Computed values

When beta1-AlCu<sub>3</sub> (-1% biaxial strain in the (111) plane) is calculated with HSE06, the DOS within ~0.2 eV of E<sub>F</sub> is 0.220 states/eV per atom, the average v<sub>F</sub> is 14.32 10⁵ m/s, the strain energy is 1.948 meV/atom and the average of the two in-plane principal stresses (tension taken as positive) is -2.826 GPa.